Relaxed structures from a DFT study of these cases:
- a Si vacancy with added 2 H near the interface of pseudomorphic Si0.75Ge0.25 on Si(001)
- a Si vacancy near the interface of pseudomorphic Si0.75Ge0.25 on Si(001)

They can include metastable forms and reference structures, such as a clean host or a free molecule. Learned potentials proposed many of the starting structures, and made any amorphous part.

A periodic cell (Ge30H2Si209, charge +1, net moment 1 μB), relaxed in r2SCAN:
241
Lattice="12.174 0 0 0 12.174 0 0 0 32.9198" pbc="T T T"
Si 7.912 0.593 0.698
Si 11.56 1.849 0.704
Si 3.035 3.027 0.722
Si 6.678 4.281 0.7
Ge 10.341 5.47 0.724
Si 1.827 6.679 0.719
Si 5.467 7.92 0.716
Ge 9.119 9.129 0.722
Ge 0.626 10.304 0.701
Si 4.266 11.559 0.725
Ge 0.013 0.021 2.097
Si 3.659 1.21 2.09
Ge 7.31 2.438 2.092
Si 10.968 3.629 2.115
Si 2.407 4.846 2.071
Si 6.105 6.103 2.065
Si 9.751 7.305 2.128
Si 1.23 8.476 2.117
Si 4.857 9.733 2.096
Si 8.473 10.973 2.096
Ge 4.251 5.49 3.447
Si 7.913 6.703 3.445
Si 1.866 0.602 3.475
Si 5.472 1.79 3.469
Si 9.164 3.023 3.484
Si 0.605 4.268 3.468
Si 11.582 7.888 3.483
Si 3.042 9.128 3.474
Si 6.673 10.346 3.468
Ge 10.309 11.56 3.503
Si 3.616 7.313 4.848
Si 7.3 8.511 4.798
Si 10.978 9.704 4.836
Si 2.47 10.967 4.832
Si 6.093 12.17 4.846
Si 9.726 1.237 4.899
Ge 1.215 2.428 4.874
Ge 4.874 3.62 4.882
Ge 8.537 4.872 4.859
Si 0.009 6.071 4.863
Si 7.895 0.631 6.227
Si 1.829 6.674 6.231
Ge 5.487 7.876 6.21
Ge 9.142 9.071 6.207
Ge 0.627 10.358 6.228
Si 4.268 11.606 6.206
Si 11.544 1.815 6.274
Si 3.038 3.04 6.288
Si 6.713 4.244 6.265
Si 10.389 5.456 6.255
Si 0.01 0.018 7.646
Si 3.666 1.216 7.623
Si 7.313 2.431 7.622
Si 10.968 3.641 7.639
Si 2.438 4.869 7.628
Si 6.089 6.045 7.627
Si 9.732 7.241 7.621
Si 1.218 8.49 7.588
Ge 4.891 9.778 7.603
Ge 8.548 10.967 7.616
Si 1.846 0.618 8.993
Si 5.489 1.844 8.981
Si 9.139 3.018 8.995
Si 0.624 4.254 9.003
Si 4.274 5.435 8.99
Si 7.915 6.638 8.974
Ge 11.566 7.904 9.004
Ge 3.018 9.133 9.002
Si 6.723 10.345 9.001
Si 10.386 11.563 9.024
Si 8.504 4.832 10.349
Ge 6.132 0.019 10.376
Si 9.744 1.201 10.367
Si 1.265 2.442 10.36
Si 4.881 3.636 10.381
Si 0.039 6.065 10.384
Ge 3.672 7.259 10.408
Ge 7.328 8.493 10.373
Si 10.966 9.75 10.409
Si 2.393 10.975 10.377
Ge 11.603 1.781 11.742
Si 6.711 4.241 11.746
Ge 10.335 5.493 11.732
Si 7.966 0.615 11.786
Si 3.061 3.043 11.755
Si 1.825 6.659 11.791
Si 5.517 7.862 11.791
Si 9.15 9.147 11.774
Si 0.621 10.33 11.767
Ge 4.241 11.569 11.761
Si 3.629 1.233 13.143
Si 7.336 2.442 13.126
Si 2.465 4.85 13.146
Si 6.123 6.046 13.145
Si 9.716 7.324 13.132
Si 1.258 8.513 13.119
Si 8.543 10.957 13.149
Ge 10.971 3.643 13.168
Ge 4.9 9.699 13.179
Si 0.025 12.123 13.161
Si 1.844 0.567 14.509
Ge 5.493 1.817 14.524
Si 9.115 3.052 14.534
Si 0.663 4.235 14.514
Si 4.3 5.454 14.508
Si 7.932 6.691 14.527
Ge 11.571 7.931 14.499
Si 3.041 9.096 14.544
Si 10.364 11.542 14.512
Si 6.751 10.349 14.553
Ge 9.73 1.202 15.909
Ge 1.242 2.402 15.918
Si 4.888 3.666 15.92
Si 8.52 4.873 15.902
Ge 0.05 6.062 15.906
Si 3.707 7.273 15.869
Si 7.329 8.504 15.906
Si 10.97 9.756 15.909
Si 2.452 10.938 15.887
Si 6.096 12.141 15.921
Si 7.888 0.584 17.301
Si 11.569 1.799 17.311
Si 3.09 3.034 17.298
Si 6.715 4.26 17.286
Si 10.375 5.425 17.285
Si 1.926 6.666 17.252
Si 5.503 7.91 17.27
Si 9.167 9.142 17.293
Si 0.626 10.356 17.255
Si 4.262 11.544 17.268
Si 9.573 7.208 18.531
Si 1.316 8.51 18.539
Si 3.666 1.195 18.643
Si 7.3 2.424 18.65
Si 2.463 4.856 18.649
Si 6.088 6.082 18.638
Si 4.87 9.728 18.638
Si 10.952 3.614 18.665
Si 8.512 10.945 18.667
Si 0.006 12.147 18.659
H 0.145 8.005 19.309
Si 1.833 0.595 20.005
Si 5.476 1.815 20.015
Si 9.117 3.031 20.02
Si 0.617 4.244 19.992
Si 4.271 5.469 20.024
Si 3.048 9.122 20.007
Si 6.682 10.339 20.015
Si 10.337 11.568 20.016
Si 7.902 6.691 20.058
H 11.158 8.587 20.638
Si 9.724 1.213 21.382
Si 1.215 2.416 21.371
Si 4.864 3.639 21.379
Si 8.502 4.846 21.386
Si 12.168 5.963 21.431
Si 3.642 7.297 21.369
Si 7.282 8.532 21.395
Si 2.423 10.943 21.369
Si 6.078 12.166 21.378
Si 10.877 9.797 21.459
Si 7.897 0.602 22.744
Si 11.554 1.828 22.731
Si 3.03 3.044 22.732
Si 6.677 4.25 22.748
Si 10.313 5.478 22.749
Si 1.803 6.712 22.719
Si 5.456 7.906 22.745
Si 0.598 10.35 22.743
Si 4.245 11.559 22.734
Si 9.075 9.149 22.794
Si 12.16 0.004 24.102
Si 3.636 1.214 24.095
Si 7.291 2.426 24.105
Si 10.942 3.643 24.106
Si 2.415 4.87 24.089
Si 6.073 6.082 24.103
Si 9.72 7.307 24.113
Si 1.196 8.522 24.1
Si 4.853 9.738 24.101
Si 8.483 10.971 24.139
Si 1.812 0.612 25.46
Si 5.461 1.82 25.46
Si 9.114 3.034 25.467
Si 0.594 4.266 25.457
Si 4.244 5.478 25.456
Si 7.897 6.687 25.468
Si 11.55 7.911 25.466
Si 3.027 9.128 25.458
Si 6.663 10.349 25.482
Si 10.335 11.567 25.468
Si 6.061 0.002 26.834
Si 9.729 1.215 26.833
Si 1.206 2.438 26.821
Si 4.853 3.648 26.816
Si 8.506 4.86 26.826
Si 12.161 6.086 26.826
Si 3.638 7.303 26.817
Si 7.291 8.517 26.825
Si 10.945 9.739 26.825
Si 2.42 10.957 26.818
Si 7.896 0.605 28.185
Si 11.558 1.829 28.186
Si 3.033 3.044 28.181
Si 6.678 4.253 28.182
Si 10.334 5.471 28.183
Si 1.817 6.696 28.181
Si 5.466 7.905 28.178
Si 9.119 9.129 28.184
Si 0.6 10.347 28.181
Si 4.239 11.565 28.19
Si 12.171 0 29.541
Si 3.638 1.22 29.549
Si 7.288 2.428 29.547
Si 2.428 4.871 29.541
Si 6.069 6.079 29.54
Si 9.726 7.298 29.538
Si 1.213 8.523 29.541
Si 4.862 9.732 29.535
Si 8.512 10.956 29.545
Si 10.948 3.652 29.552
Si 1.818 0.607 30.909
Si 5.465 1.822 30.914
Si 9.117 3.036 30.904
Si 0.609 4.261 30.904
Si 4.249 5.475 30.91
Si 7.896 6.691 30.894
Si 11.557 7.904 30.889
Si 3.046 9.121 30.902
Si 6.683 10.344 30.9
Si 10.344 11.569 30.897
Si 8.491 4.863 32.25
Si 10.949 9.732 32.232
Si 9.737 1.215 32.27
Si 1.214 2.435 32.268
Si 4.852 3.649 32.276
Si 0.014 6.094 32.257
Si 3.645 7.3 32.278
Si 7.271 8.511 32.253
Si 2.468 10.957 32.252
Si 6.081 12.166 32.27

A periodic cell (Ge30H2Si209, charge +1, net moment 1 μB), relaxed in r2SCAN:
241
Lattice="12.174 0 0 0 12.174 0 0 0 32.9198" pbc="T T T"
Si 7.92 0.59 0.7
Si 11.57 1.843 0.704
Si 3.043 3.023 0.721
Si 6.685 4.277 0.701
Ge 10.349 5.465 0.725
Si 1.834 6.675 0.718
Si 5.474 7.915 0.716
Ge 9.126 9.125 0.725
Ge 0.633 10.299 0.702
Si 4.274 11.555 0.725
Ge 0.015 0.015 2.097
Si 3.661 1.206 2.09
Ge 7.312 2.434 2.092
Si 10.971 3.623 2.115
Si 2.409 4.841 2.071
Si 6.108 6.099 2.065
Si 9.753 7.299 2.128
Si 1.232 8.47 2.116
Si 4.859 9.729 2.096
Si 8.476 10.969 2.097
Ge 4.25 5.49 3.446
Si 7.912 6.703 3.446
Si 1.864 0.603 3.476
Si 5.47 1.791 3.469
Si 9.163 3.024 3.484
Si 0.604 4.269 3.468
Si 11.582 7.888 3.483
Si 3.041 9.128 3.473
Si 6.672 10.346 3.469
Ge 10.308 11.561 3.504
Si 3.611 7.312 4.847
Si 7.294 8.51 4.798
Si 10.972 9.703 4.835
Si 2.464 10.967 4.831
Si 6.086 12.17 4.845
Si 9.718 1.237 4.898
Ge 1.207 2.428 4.874
Ge 4.867 3.62 4.882
Ge 8.53 4.872 4.86
Si 0.002 6.071 4.862
Si 7.884 0.636 6.228
Si 1.819 6.679 6.229
Ge 5.477 7.88 6.209
Ge 9.133 9.077 6.209
Ge 0.616 10.364 6.228
Si 4.258 11.61 6.206
Si 11.53 1.823 6.273
Si 3.026 3.045 6.286
Si 6.703 4.249 6.266
Si 10.378 5.462 6.256
Si 12.166 0.025 7.643
Si 3.65 1.221 7.621
Si 7.297 2.435 7.623
Si 10.951 3.648 7.641
Si 2.423 4.873 7.626
Si 6.075 6.049 7.628
Si 9.717 7.246 7.623
Si 1.203 8.495 7.586
Ge 4.877 9.781 7.601
Ge 8.533 10.972 7.617
Si 1.823 0.631 8.988
Si 5.468 1.852 8.981
Si 9.117 3.03 8.998
Si 0.605 4.266 9.002
Si 4.254 5.444 8.988
Si 7.897 6.648 8.978
Ge 11.548 7.915 9.004
Ge 3 9.143 8.999
Si 6.703 10.353 9.002
Si 10.368 11.575 9.025
Ge 6.106 0.025 10.374
Si 9.722 1.213 10.368
Si 1.243 2.454 10.359
Si 4.856 3.644 10.381
Si 8.476 4.843 10.357
Si 0.016 6.076 10.384
Ge 3.649 7.268 10.404
Ge 7.305 8.503 10.377
Si 10.943 9.761 10.41
Si 2.364 10.987 10.367
Ge 11.58 1.802 11.743
Ge 10.31 5.51 11.733
Si 7.938 0.629 11.784
Si 3.034 3.058 11.757
Si 6.674 4.256 11.752
Si 1.8 6.675 11.789
Si 5.485 7.874 11.791
Si 9.126 9.162 11.778
Si 0.597 10.346 11.766
Ge 4.203 11.584 11.753
Si 3.601 1.243 13.143
Si 7.307 2.453 13.124
Si 2.436 4.868 13.147
Si 9.683 7.337 13.137
Si 1.226 8.527 13.119
Si 8.514 10.974 13.149
Ge 10.945 3.662 13.175
Si 6.078 6.064 13.155
Ge 4.854 9.718 13.166
Si 12.172 12.14 13.157
Si 1.814 0.584 14.512
Ge 5.462 1.833 14.523
Si 9.08 3.073 14.531
Si 0.637 4.263 14.519
Si 4.246 5.479 14.528
Si 7.889 6.702 14.52
Ge 11.541 7.949 14.501
Si 6.698 10.369 14.529
Si 10.341 11.565 14.511
Si 3 9.107 14.551
Ge 9.708 1.227 15.908
Ge 1.221 2.426 15.915
Si 4.86 3.683 15.918
Si 8.496 4.887 15.899
Ge 0 6.08 15.921
Si 3.635 7.301 15.912
Si 7.265 8.533 15.868
Si 10.922 9.773 15.907
Si 2.425 10.95 15.893
Si 6.069 12.156 15.918
Si 9.072 9.152 17.223
Si 7.867 0.604 17.298
Si 11.548 1.848 17.308
Si 3.067 3.057 17.298
Si 6.686 4.275 17.273
Si 10.311 5.464 17.279
Si 1.825 6.697 17.325
Si 5.463 7.915 17.267
Si 0.575 10.382 17.265
Si 4.238 11.557 17.275
Si 0.005 0.025 18.647
Si 3.66 1.219 18.644
Si 7.29 2.446 18.641
Si 6.073 6.092 18.639
Si 9.637 7.319 18.554
Si 1.331 8.611 18.576
Si 4.866 9.738 18.637
Si 8.494 10.949 18.635
Si 10.942 3.669 18.665
Si 2.44 4.868 18.671
H 10.787 7.813 19.36
Si 1.837 0.611 20.009
Si 5.482 1.823 20.013
Si 9.119 3.04 20.007
Si 0.613 4.25 20.017
Si 4.268 5.473 20.018
Si 7.897 6.692 20.003
Si 3.057 9.132 20.043
Si 6.69 10.342 20.013
Si 10.341 11.572 19.972
H 11.948 7.231 20.668
Si 9.739 1.22 21.376
Si 1.23 2.428 21.376
Si 4.879 3.647 21.377
Si 8.528 4.87 21.369
Si 3.666 7.29 21.387
Si 7.301 8.515 21.366
Si 2.462 10.972 21.377
Si 6.095 12.171 21.372
Si 0.07 6.015 21.471
Si 10.94 9.904 21.471
Si 7.924 0.591 22.732
Si 11.578 1.808 22.728
Si 3.058 3.034 22.74
Si 6.71 4.252 22.735
Si 10.352 5.454 22.747
Si 5.492 7.904 22.743
Si 9.143 9.087 22.72
Si 0.66 10.328 22.744
Si 4.282 11.563 22.745
Si 1.882 6.663 22.791
Si 3.667 1.211 24.102
Si 7.318 2.423 24.096
Si 10.966 3.63 24.105
Si 2.472 4.839 24.134
Si 6.101 6.074 24.101
Si 9.758 7.283 24.106
Si 1.237 8.499 24.117
Si 4.881 9.729 24.1
Si 8.541 10.945 24.094
Si 0.009 12.168 24.103
Si 1.845 0.597 25.462
Si 5.495 1.813 25.46
Si 9.142 3.02 25.462
Si 0.622 4.244 25.464
Si 4.292 5.458 25.48
Si 7.927 6.68 25.461
Si 11.579 7.898 25.468
Si 3.062 9.123 25.468
Si 6.71 10.327 25.456
Si 10.363 11.543 25.46
Si 9.75 1.199 26.826
Si 1.226 2.421 26.826
Si 4.893 3.632 26.832
Si 8.533 4.85 26.821
Si 0.011 6.07 26.826
Si 3.666 7.291 26.823
Si 7.318 8.506 26.822
Si 10.969 9.723 26.828
Si 2.449 10.948 26.825
Si 6.102 12.16 26.817
Si 7.922 0.591 28.183
Si 11.578 1.811 28.186
Si 3.059 3.029 28.182
Si 6.712 4.242 28.19
Si 10.356 5.459 28.182
Si 1.839 6.684 28.181
Si 5.491 7.898 28.179
Si 9.141 9.118 28.185
Si 0.623 10.336 28.182
Si 4.275 11.554 28.183
Si 3.664 1.207 29.547
Si 7.313 2.416 29.55
Si 2.445 4.858 29.539
Si 6.09 6.071 29.542
Si 9.742 7.286 29.539
Si 1.23 8.51 29.542
Si 4.883 9.723 29.536
Si 8.53 10.944 29.547
Si 0.014 12.16 29.544
Si 10.965 3.638 29.55
Si 1.837 0.597 30.906
Si 5.484 1.816 30.915
Si 9.136 3.025 30.908
Si 0.624 4.251 30.902
Si 4.265 5.467 30.909
Si 7.912 6.684 30.898
Si 11.572 7.895 30.89
Si 3.062 9.114 30.9
Si 6.7 10.338 30.902
Si 10.36 11.56 30.9
Si 10.959 9.722 32.234
Si 9.75 1.205 32.273
Si 1.226 2.425 32.266
Si 4.863 3.642 32.275
Si 8.502 4.854 32.251
Si 0.024 6.084 32.256
Si 3.655 7.292 32.276
Si 7.282 8.503 32.255
Si 2.478 10.948 32.252
Si 6.092 12.159 32.271

A periodic cell (Ge30H2Si209), relaxed in r2SCAN:
241
Lattice="12.174 0 0 0 12.174 0 0 0 32.9198" pbc="T T T"
Si 7.924 0.596 0.69
Si 11.575 1.849 0.692
Si 3.046 3.029 0.709
Si 6.688 4.283 0.691
Ge 10.351 5.471 0.716
Si 1.837 6.681 0.709
Si 5.477 7.922 0.709
Ge 9.13 9.132 0.718
Ge 0.638 10.306 0.692
Si 4.278 11.563 0.716
Ge 0.015 0.022 2.091
Si 3.661 1.213 2.083
Ge 7.311 2.441 2.086
Si 10.972 3.628 2.107
Si 2.409 4.847 2.063
Si 6.108 6.105 2.059
Si 9.752 7.305 2.123
Si 1.232 8.477 2.11
Si 4.859 9.736 2.09
Si 8.475 10.976 2.092
Ge 4.247 5.497 3.442
Si 7.909 6.711 3.443
Si 1.861 0.613 3.472
Si 5.468 1.8 3.465
Si 9.161 3.031 3.48
Si 0.601 4.277 3.463
Si 11.579 7.897 3.48
Si 3.038 9.138 3.469
Si 6.669 10.355 3.466
Ge 10.305 11.571 3.502
Si 6.08 0.006 4.846
Si 3.604 7.32 4.845
Si 7.289 8.519 4.797
Si 10.965 9.712 4.835
Si 2.458 10.976 4.83
Si 9.711 1.247 4.899
Ge 1.2 2.437 4.875
Ge 4.861 3.628 4.882
Ge 8.524 4.879 4.859
Si 12.169 6.079 4.861
Si 7.876 0.647 6.232
Si 1.81 6.69 6.229
Ge 5.468 7.889 6.21
Ge 9.124 9.089 6.211
Ge 0.608 10.377 6.229
Si 4.25 11.622 6.207
Si 11.52 1.836 6.279
Si 3.018 3.056 6.289
Si 6.695 4.258 6.27
Si 10.369 5.473 6.259
Si 12.155 0.037 7.649
Si 3.638 1.232 7.627
Si 7.284 2.446 7.632
Si 2.409 4.885 7.629
Si 6.062 6.059 7.633
Si 9.704 7.257 7.628
Si 1.191 8.506 7.588
Ge 4.864 9.79 7.603
Ge 8.521 10.983 7.625
Si 10.935 3.661 7.652
Si 1.811 0.645 8.998
Si 5.453 1.863 8.992
Si 9.098 3.048 9.014
Si 0.591 4.28 9.011
Si 4.238 5.456 8.995
Si 7.881 6.661 8.986
Ge 11.535 7.929 9.009
Ge 2.985 9.156 9.003
Si 6.687 10.361 9.007
Si 10.356 11.591 9.034
Ge 6.085 0.029 10.383
Si 9.708 1.229 10.382
Si 1.227 2.469 10.371
Si 4.835 3.657 10.392
Si 8.448 4.861 10.377
Si 12.172 6.091 10.394
Ge 3.629 7.282 10.411
Ge 7.284 8.513 10.389
Si 10.926 9.774 10.419
Si 2.347 10.997 10.376
Ge 10.29 5.527 11.745
Si 7.917 0.638 11.788
Ge 11.565 1.823 11.762
Si 3.014 3.074 11.776
Si 6.636 4.282 11.777
Si 1.779 6.696 11.8
Si 5.459 7.889 11.804
Si 9.107 9.175 11.786
Si 0.579 10.359 11.777
Ge 4.182 11.591 11.768
Si 7.278 2.461 13.122
Si 1.201 8.542 13.138
Si 3.576 1.251 13.157
Ge 10.93 3.688 13.195
Si 2.414 4.894 13.163
Si 6.023 6.089 13.194
Si 9.661 7.353 13.152
Ge 4.825 9.724 13.189
Si 8.495 10.985 13.159
Si 12.154 12.153 13.171
Si 1.792 0.592 14.534
Ge 5.437 1.849 14.531
Si 9.051 3.074 14.522
Si 0.621 4.306 14.544
Si 7.859 6.716 14.528
Ge 11.515 7.965 14.523
Si 6.677 10.38 14.537
Si 10.323 11.571 14.523
Si 4.179 5.529 14.593
Si 2.969 9.122 14.581
Ge 9.691 1.24 15.907
Ge 1.207 2.456 15.912
Si 4.826 3.7 15.925
Si 8.455 4.878 15.883
Si 7.235 8.543 15.881
Si 10.911 9.79 15.934
Si 2.394 10.96 15.925
Si 6.053 12.17 15.925
Ge 12.154 6.115 15.97
Si 3.52 7.344 16.018
Si 9.053 9.155 17.233
Si 7.859 0.605 17.3
Si 11.533 1.886 17.293
Si 3.036 3.095 17.31
Si 6.657 4.277 17.273
Si 10.263 5.446 17.254
Si 5.424 7.933 17.279
Si 0.559 10.399 17.312
Si 4.224 11.577 17.281
Si 1.676 6.832 17.506
Si 9.568 7.274 18.523
Si 12.164 0.079 18.624
Si 3.646 1.245 18.646
Si 7.281 2.449 18.637
Si 6.029 6.089 18.634
Si 4.842 9.755 18.649
Si 8.506 10.958 18.644
Si 10.921 3.68 18.662
Si 2.389 4.91 18.684
Si 1.003 8.739 18.925
H 10.725 7.666 19.354
Si 1.838 0.602 20.007
Si 5.478 1.828 20.012
Si 9.116 3.023 20.005
Si 0.603 4.208 20.025
Si 4.236 5.478 20.021
Si 7.853 6.667 19.989
Si 3.029 9.162 20.045
Si 6.691 10.341 20.006
Si 10.377 11.56 19.969
H 11.875 7.104 20.649
Si 11.249 9.687 21.089
Si 7.353 8.515 21.346
Si 6.123 0.004 21.365
Si 9.763 1.199 21.357
Si 1.238 2.404 21.379
Si 4.878 3.653 21.372
Si 8.529 4.857 21.358
Si 3.673 7.316 21.376
Si 2.512 10.995 21.401
Si 0.069 5.945 21.489
Si 9.332 9.063 22.53
Si 7.958 0.582 22.718
Si 11.585 1.796 22.727
Si 3.064 3.034 22.737
Si 6.716 4.244 22.728
Si 5.525 7.911 22.722
Si 0.669 10.338 22.691
Si 10.352 5.417 22.757
Si 1.889 6.668 22.775
Si 4.325 11.584 22.751
Si 9.788 7.298 24.044
Si 8.633 10.882 23.982
Si 3.687 1.219 24.103
Si 7.336 2.41 24.082
Si 10.972 3.604 24.109
Si 2.481 4.846 24.121
Si 6.117 6.077 24.084
Si 1.252 8.517 24.081
Si 4.914 9.731 24.084
Si 0.028 12.145 24.075
Si 1.853 0.591 25.441
Si 7.956 6.695 25.421
Si 11.597 7.899 25.435
Si 3.08 9.124 25.44
Si 6.783 10.313 25.389
Si 10.38 11.533 25.427
Si 5.516 1.815 25.453
Si 9.149 3.011 25.461
Si 0.632 4.242 25.453
Si 4.307 5.46 25.465
Si 9.761 1.182 26.806
Si 1.242 2.416 26.808
Si 4.911 3.636 26.82
Si 8.551 4.862 26.794
Si 0.023 6.075 26.805
Si 3.68 7.295 26.804
Si 7.342 8.507 26.795
Si 10.985 9.719 26.802
Si 2.466 10.944 26.804
Si 6.144 12.14 26.773
Si 4.305 11.548 28.147
Si 7.936 0.587 28.168
Si 11.588 1.808 28.166
Si 3.072 3.03 28.166
Si 6.729 4.255 28.172
Si 10.369 5.464 28.165
Si 1.851 6.687 28.163
Si 5.509 7.904 28.155
Si 9.158 9.119 28.167
Si 0.637 10.335 28.162
Si 3.685 1.202 29.52
Si 7.326 2.419 29.528
Si 10.974 3.638 29.53
Si 2.456 4.86 29.523
Si 6.102 6.078 29.526
Si 9.753 7.288 29.525
Si 1.24 8.512 29.527
Si 4.896 9.724 29.518
Si 8.541 10.942 29.534
Si 0.026 12.159 29.526
Si 1.853 0.597 30.884
Si 5.495 1.821 30.896
Si 9.144 3.029 30.892
Si 0.632 4.254 30.887
Si 4.273 5.474 30.894
Si 7.92 6.691 30.886
Si 11.58 7.899 30.878
Si 3.072 9.118 30.885
Si 6.709 10.34 30.89
Si 10.37 11.563 30.887
Si 1.235 2.426 32.249
Si 8.507 4.858 32.238
Si 0.03 6.087 32.245
Si 7.287 8.508 32.247
Si 10.965 9.726 32.224
Si 2.486 10.952 32.24
Si 9.756 1.209 32.261
Si 4.869 3.647 32.261
Si 3.661 7.297 32.265
Si 6.099 12.165 32.258
